PBE0 gives YCsO$_{2}$ (No. 194) an E$_{g}$ (PBE0) of 4.98 eV.